Calculated properties

- 4H-SiC [#186], complex of B at the Si position and B at the C position (BSi–BC), 4H polytype, charge -1, spin 1/2, on the hexagonal site of Si and the quasi-cubic site of C, about Cs symmetry, nucleus: C with 4 Si at 1.88 to 1.91 Å, 3.14 Å from the atom with the most spin, mean of 2 alike: HSE smallest-magnitude principal value of the ¹³C hyperfine tensor 5.99 MHz, middle principal component of the carbon-13 HFC tensor (ordered by magnitude) 6.18 MHz, largest-magnitude principal value of the ¹³C hyperfine tensor 17.1 MHz, core-polarization correction to the ¹³C Fermi-contact hyperfine coupling -3.97 MHz